cobalt metal (Fm-3m), H at a vacancy trap site, ferromagnetic state, H–Co coordination number 5, including the cost of creating the vacancy, H from gaseous H<sub>2</sub> / PBEsol on rescaled RPBE geometries (remark: not checked against measurements) / solution energy (without zero-point energy) 1.66 eV / solution energy (with zero-point energy from RPBE) 1.66 eV
trinickel aluminide (Pm-3m), V_Al–F complex, F coordinated by 1 Al and 2 Ni, one Ni displaced from its site onto the Al sublattice, vacancy formation energy included, F from HF with H<sub>2</sub> as by-product, removed Al referenced to elemental Al / RPBE on rescaled r²SCAN geometries (remark: not checked against measurements; run without spin, though r2SCAN would give the crystal moments) / solution energy (without zero-point energy) 4.85 eV / solution energy (with zero-point energy from r2SCAN) 4.78 eV
Si<sub>28</sub>B<sub>24</sub>N<sub>54</sub>C<sub>8</sub>H<sub>10</sub> model of amorphous SiBCN with 8 at.% hydrogen, one Kr atom, energetically preferred site in one glass model, centered 2.92 Å from the nearest atom of the unperturbed network, closest approach Kr–H at 2.93 Å / rev-vdW-DF2 on r²SCAN+rVV10 geometries (remark: not checked against measurements; the glass is a bond-switching model) / solution energy (from the free gas, negative if bound) -0.41 eV
molybdenum mononitride (Pnma), copper dopant on a molybdenum site / RPBE on r²SCAN geometries (remark: not checked against measurements; the perfect host can distort, which makes this less sure) / solution energy (against bulk Cu and bulk Mo) 1.86 eV
interstitial Al atom in Si-rich hydrogenated amorphous silicon nitride (a-SiN:H) containing 13 at.% H, total charge +1, E<sub>F</sub> halfway between the band edges, sample mean over cells with the metal at each cell's lowest-energy site / r²SCAN+rVV10 on r²SCAN geometries (remark: not checked against measurements; the glass is a bond-switching model) / solution energy (against bulk Al) 0.17 eV / solution energy (against a free Al atom) -3.56 eV
Sr-atom interstitial in amorphous SiCN:H film material with hydrogen concentration of 39 at.%, charge state 0, averaged over the lowest-energy site in each cell / r²SCAN+rVV10 on r²SCAN geometries (remark: not checked against measurements; the glass is a bond-switching model) / solution energy (against bulk Sr) -1.24 eV / solution energy (against a free Sr atom) -3.21 eV
an extra Hf atom in amorphous Ti37Al27C36, relaxed from the largest voids, mean over sites / RPBE on r²SCAN geometries (remark: not checked against measurements; a learned potential made the glass) / solution energy (against bulk Hf) -0.25 eV
scandium trialuminide (Pm-3m), zinc dopant on an aluminum site / r²SCAN (remark: not checked against measurements) / solution energy (against bulk Zn and bulk Al) 0.04 eV
titanium aluminum carbide Ti<sub>2</sub>AlC (P6<sub>3</sub>/mmc), ruthenium at an interstitial site / r²SCAN (remark: not checked against measurements) / solution energy (against bulk Ru) 0.51 eV
an extra Ru atom in organosilicate glass (SiCOH) with one methyl group to three Si, charge +1, Fermi level at mid-gap, mean over cells' lowest sites / HSE06 on r²SCAN geometries (remark: not checked against measurements; the glass is a bond-switching model) / solution energy (against a free Ru atom) -1.25 eV
borophosphosilicate glass (BPSG) with 3 B and 2 P atoms per 14 Si atoms (Si<sub>28</sub>B<sub>6</sub>P<sub>4</sub>O<sub>75</sub> cell), one HCl molecule, energetically preferred site in one glass model, centered 2.84 Å from the nearest atom of the unperturbed network, closest approach H–O at 1.65 Å / r²SCAN+rVV10 (remark: not checked against measurements; the glass is a bond-switching model; for the intact gas, which may also react with the glass) / solution energy (from the free gas, negative if bound) -0.54 eV / zero-point correction to the solution energy 0.06 eV
added Pt atom in a-TaN, starting positions at the largest voids, after relaxation, mean over sites / PBEsol on r²SCAN geometries (remark: not checked against measurements; a learned potential made the glass) / solution energy (against bulk Pt) 0.35 eV